Calculated properties

DFT (PBE) run on Ga, (010) slab, ~12 Å thick, outermost Ga replaced by Hg finished: WF = 4.4 eV